DFT results

Crystal & Space group & System & Method & Remark & Result \\
\hline
IrNi5 & P-62m, no. 189 & biaxial ε∥ = -1.5%, (0001) plane & DFT-HSE06 & - & N(E) within ~0.2 eV of EF 0.319 states/eV per atom; spin polarisation near the Fermi level -32.90 %; largest on-site spin moment 0.975 Bohr magnetons \\
V3Cr3Ge2 & R32, no. 155 & under biaxial strain of +1.6% in the (0001) plane, other dimensions fixed & OFR2 & - & N(E) within ~0.2 eV of EF 0.530 states/eV per atom \\
β-KrF2 & P42/mnm & at 1 GPa & r2SCAN+D3(BJ) & - & average volume per atom 18.5 A^3/atom \\
Pb3Cd2Se5 & R-3m, no. 166 & - & DFT-r2SCAN & - & CBM effective mass 0.19 m_e \\
TaNbAsP & Cm & - & PET-MAD-S 1.6 (machine-learned potential) & - & formation enthalpy -0.89 eV atom⁻¹ \\
IrTa2Ge2 & C2/m, no. 12 & - & DFT-r2SCAN & - & N(E) within ~0.2 eV of EF 0.358 states/eV per atom \\
LaLuBi2 & P4/mmm, no. 123 & - & DFT-PBEsol & - & N(E) within ~0.2 eV of EF 0.143 states/eV per atom; G_VRH 30.87 GPa; VRH-averaged elastic modulus E 78.21 GPa; stiffness matrix element C11 95.70 GPa; stiffness matrix element C12 58.37 GPa; stiffness matrix element C13 13.37 GPa \\
epsilon-Ti2N & - & uniaxial strain ∥ [001]: -1.5% & PET-OMat-S (machine-learned potential) & - & energy difference ΔE with respect to the unstrained lattice 3.270 meV/atom; uniaxial stress (tension positive) -4.582 GPa \\
Mn3Co & I4/mmm, no. 139 & - & PET-OMat-S (machine-learned potential) & - & formation enthalpy -0.07 eV atom⁻¹ \\
NbCo3Ge2 & P4/mmm, no. 123 & - & SevenNet-0 (machine-learned potential) & - & formation enthalpy -0.19 eV atom⁻¹ \\
In13C2 & R-3m, no. 166 & - & DFT-PBEsol & without LO-TO splitting & highest-frequency Γ mode without LO–TO splitting 626 cm⁻¹ \\
YSc2InN4 & Cm, no. 8 & - & SOGGA11 & - & average volume per atom 12.5 A^3/atom \\
Be3Hg5S7Se & P3m1, no. 156 & - & PET-OMat-S (machine-learned potential) & - & average volume per atom 22.3 A^3/atom \\
In2Sb7 & P-31m, no. 162 & - & rSCAN & doubtful & N(E) within ~0.2 eV of EF 0.329 states/eV per atom \\
La2Zn5Al3 & P-4m2 & at 3 GPa & r2SCAN+SOC & doubtful & N(E) within ~0.2 eV of EF 0.362 states/eV per atom \\
ReTi2S2Se4 & P3m1 & - & r2SCAN+rVV10 & - & lattice parameter a 3.400 angstrom; cell length c 19.35 angstrom; density ρ 5.676 g/cm^3; mean NN distance 2.504 angstrom \\
MoAu3 & Pmmn & - & DFT-r2SCAN & - & net magnetization 0.42 μB/atom \\
Cd5HgSTe5 & Pmm2 & - & DFT-r2SCAN & - & optical absorption threshold at 10 per micron 2.119 eV; reflectivity at 589 nm 28.27 %; n(589 nm) 3.199; extinction coefficient κ (λ = 589 nm) 0.454; n(193 nm) 1.752; extinction coefficient κ (λ = 193 nm) 2.209 \\
C10H4Br2N4S4 & P2_1/c, no. 14 & at 1 gigapascals & HISS & - & calculated E_gap 2.03 eV \\
C14H14N4O4 & P-1, no. 2 & biaxial ε∥ = +3%, (001) plane & r2SCAN+D3(BJ) & - & energy difference ΔE with respect to the unstrained lattice 0.804 meV/atom; average in-plane normal stress (+ tensile, − compressive) 0.461 GPa \\
Pd2AuTe6 & P-31m, no. 162 & P-31m ordered phase, 67% dissimilar pairs & DFT-HSE06 & - & calculated E_gap 0.00 eV \\
La4SiGeBr4 & P2/m, no. 10 & strained +1.2% in shear between [100] and [010] & HSE06+D3 & - & mean NN distance 3.061 angstrom; shortest La nearest-neighbour distance 3.043 angstrom; longest center-to-vertex distance in the La coordination polyhedron 3.095 angstrom \\
La3Ni2Ge2 & Immm, no. 71 & - & HSE03+SOC & - & average volume per atom 23.7 A^3/atom \\
LaZrNO2 & I2_12_12_1, no. 24 & - & DFT-PBEsol & - & average volume per atom 13.9 A^3/atom \\